RPBE run on isolated Au adatom on Cu(110) under 1.5% biaxial compressive strain (remark: not checked against measurements) finished: hopping diffusion barrier in the easiest direction = 0.347 eV, hopping diffusion barrier in the second easiest direction = 0.729 eV, barrier for exchange with a surface atom = 0.292 eV
rev-vdW-DF2 run on single Hf adatom on a clean TiN(111) slab terminated by Ti (remark: the same calculation in r2SCAN+rVV10 missed its lab check on barriers; the search for paths was incomplete; the program warned about an electronic state) finished: hopping diffusion barrier in the easiest direction = 0.148 eV
HSE06//r²SCAN+rVV10 run on single Mo adatom on monolayer h-BN under 1.5% of biaxial tension (remark: the same calculation in r2SCAN+rVV10 missed its lab check on barriers; a barrier under about 0.01 eV isn't resolved) finished: hopping diffusion barrier in the easiest direction = 0.004 eV
PBEsol run on Cu_1 on Au(100) (remark: the same calculation in r2SCAN+rVV10 missed its lab check on barriers) finished: hopping diffusion barrier in the easiest direction = 0.906 eV, barrier for exchange with a surface atom = 0.385 eV
r²SCAN+rVV10 run on a single Mn adatom on bare wurtzite ZnO(10-10) (remark: this method missed its lab check on barriers; the search for paths was incomplete; the adatom is metastable, as it's lower once it enters or rearranges the surface) finished: hopping diffusion barrier in the easiest direction = 0.139 eV, hopping diffusion barrier in the second easiest direction = 1.496 eV
rev-vdW-DF2 run on single B adatom on a clean WC(0001) slab terminated by W (remark: the same calculation in r2SCAN+rVV10 missed its lab check on barriers) finished: hopping diffusion barrier in the easiest direction = 0.216 eV
PBEsol run on a single Co adatom on two layers of pseudomorphic Ru on Pt(111) (remark: not checked against measurements; the added element's arrangement is assumed) finished: hopping diffusion barrier in the easiest direction = 0.379 eV
r²SCAN+rVV10 run on single Cr adatom on bare CoSi2(111), ending in a Si-Co-Si trilayer (remark: this method missed its lab check on barriers; functionals disagree on its spin) finished: hopping diffusion barrier in the easiest direction = 1.159 eV
r²SCAN+rVV10 run on isolated Co atom adsorbed on 1L-WSe2 at +3% biaxial strain (remark: this method missed its lab check on barriers; the adatom is metastable, as it's lower once it enters or rearranges the surface; assumes that the spin changes freely along the path) finished: hopping diffusion barrier in the easiest direction = 0.727 eV
r²SCAN+rVV10 run on Pd_1 on Rh(100) (remark: this method missed its lab check on barriers; the program warned about an electronic state) finished: hopping diffusion barrier in the easiest direction = 0.794 eV
PBEsol run on a single Na adatom on Ir(111) (remark: the same calculation in r2SCAN+rVV10 missed its lab check on barriers) finished: hopping diffusion barrier in the easiest direction = 0.020 eV
r²SCAN+rVV10 run on a single Ta adatom on bare NiSi(010), in the setting Pnma, whose b is the shortest axis (remark: this method missed its lab check on barriers; the adatom is only metastable, as it can enter the surface; a lower site may have been missed; the adatom is metastable, as it's lower once it enters or rearranges the surface; it may sink or react before it hops; probably depends on the cell's size; the thin slab distorts; the surface is metastable, as it has a lower form) finished: hopping diffusion barrier in the easiest direction = 0.705 eV, hopping diffusion barrier in the second easiest direction = 2.363 eV
rev-vdW-DF2 run on a single In adatom on bare TaC(100) (remark: the same calculation in r2SCAN+rVV10 missed its lab check on barriers) finished: hopping diffusion barrier in the easiest direction = 0.168 eV
PBEsol run on single W adatom on Sb-substituted Ru(0001) (Sb in 1/4 of the top layer) (remark: not checked against measurements; the adatom is metastable, as it's lower once it enters or rearranges the surface; it may sink or react before it hops; the added element's arrangement is assumed) finished: hopping diffusion barrier in the easiest direction = 1.486 eV, barrier for exchange with a surface atom = 1.258 eV
HSE06//r²SCAN+rVV10 run on Au/1T-ZrS2 monolayer (single adatom) (remark: the same calculation in r2SCAN+rVV10 missed its lab check on barriers; the program warned about an electronic state; may depend on the cell and k-mesh) finished: hopping diffusion barrier in the easiest direction = 0.253 eV
RPBE run on single molybdenum adatom on molybdenum (110) with bismuth on a quarter of the top-layer lattice sites (remark: not checked against measurements; the adatom is metastable, as it's lower once it enters or rearranges the surface; it may sink or react before it hops; the adatom is partly embedded, or the surface buckles under it; the added element's arrangement is assumed) finished: hopping diffusion barrier in the easiest direction = 1.308 eV